First-principles data

Cs2In3 in I4/mmm | LDA+SOC | formation energy: -0.25 eV per atom
HfCo2B2 in I4/mmm | r2SCAN meta-GGA | formation energy: -0.64 eV per atom
Be<sub>2</sub>CaN<sub>2</sub> in I4/mcm | HSE06 hybrid DFT | formation energy: -1.15 eV per atom
Si<sub>8</sub>Ti<sub>7</sub>V in Pmmm | r²SCAN+SOC | formation energy: -0.51 eV per atom
La<sub>5</sub>SiTe<sub>4</sub> in I4/m | MACE-MPA-0 (machine-learned potential) | formation energy: -1.48 eV per atom
Mo<sub>4</sub>Si<sub>3</sub>V in I4/mcm | r2SCAN meta-GGA | formation energy: -0.48 eV per atom
Co<sub>3</sub>Cu<sub>4</sub>Ni<sub>3</sub> in P3m1 | r²SCAN+rVV10 | formation energy: 0.02 eV per atom
Ba<sub>2</sub>Nb<sub>2</sub>O<sub>8</sub>Pb in R-3m | DFT (PBEsol) | formation energy: -2.65 eV per atom
BiMg<sub>2</sub>N in R-3m | MS1 (remark: doubtful: it includes the strain energy of another functional's geometry) | formation energy: -0.55 eV per atom
STa<sub>2</sub>, sheet | HSE06 hybrid DFT (remark: doubtful: it includes the strain energy of another functional's geometry) | formation energy: -0.66 eV per atom
Nb<sub>2</sub>PtZr in Ama2 | PET-OMAD-S (machine-learned potential) | formation energy: -0.48 eV per atom
F<sub>6</sub>Tl<sub>2</sub>V in Fm-3m | SCAN+rVV10 (remark: doubtful: it includes the strain energy of another functional's geometry) | formation energy: -2.64 eV per atom
Sn5CGe4 in I-4 | r2SCAN meta-GGA | formation energy: 0.23 eV per atom
CuAg3Hg2Sn2Te8 in C2 | DFT (PBEsol) | formation energy: -0.11 eV per atom
K2BiSbS2Se2 in Cm | DFT-LDA (remark: doubtful: it includes the strain energy of another functional's geometry) | formation energy: -0.80 eV per atom
AuCa<sub>3</sub>Pd<sub>2</sub> in P4/mmm | DFT (PBEsol) | formation energy: -0.67 eV per atom
AsCu<sub>2</sub>Ga<sub>6</sub>P<sub>3</sub>Te<sub>4</sub> in Fmm2 | PET-MAD-S 1.6+D3(BJ) (machine-learned potential) | formation energy: -0.39 eV per atom
Ag<sub>2</sub>CuNi<sub>5</sub>Ru<sub>4</sub> in Cm | DFT (PBEsol) | formation energy: 0.40 eV per atom
CdTe<sub>3</sub>Zn<sub>2</sub> in Cmc2<sub>1</sub> | DFT (PBEsol) | formation energy: -0.39 eV per atom
Cu<sub>5</sub>NiPt<sub>2</sub> in R3m | optB88-vdW (remark: doubtful: it includes the strain energy of another functional's geometry) | formation energy: -0.02 eV per atom
CoITe in Pmmn | rVV10 | formation energy: -0.27 eV per atom
Bi<sub>2</sub>S<sub>3</sub>Te<sub>3</sub>Y<sub>8</sub> in C2/m | SevenNet-0 (machine-learned potential) | formation energy: -1.44 eV per atom
In<sub>4</sub>TaTi<sub>5</sub> in P4/mmm | r2SCAN meta-GGA | formation energy: -0.19 eV per atom
Br<sub>2</sub>Cl<sub>2</sub>Hf in P2/c | rev-vdW-DF2 | formation energy: -1.84 eV per atom
AgCsKSb in Ama2 | r2SCAN meta-GGA | formation energy: -0.48 eV per atom
Al2Se3 in P3m1, sheet, 1 layer | DFT-LDA | formation energy: -0.80 eV per atom
ScIn3Al4N8 in P3m1 | DFT-LDA | formation energy: -1.08 eV per atom
O<sub>8</sub>Ru<sub>3</sub>Sr<sub>2</sub> in C2/m | r2SCAN meta-GGA | formation energy: -1.80 eV per atom
Co<sub>5</sub>Si in P4/mmm | mBEEF (remark: doubtful: it includes the strain energy of another functional's geometry) | formation energy: -0.19 eV per atom
Ca<sub>4</sub>InPd in C2/c | SOGGA (remark: doubtful: it includes the strain energy of another functional's geometry) | formation energy: -0.39 eV per atom
N<sub>4</sub>Ta<sub>3</sub>V in P-6m2 | SevenNet-0+D3(BJ) (machine-learned potential) | formation energy: -1.07 eV per atom
BiIn<sub>2</sub>LaO<sub>6</sub> in Pmn2<sub>1</sub> | SevenNet-0 (machine-learned potential) | formation energy: -1.97 eV per atom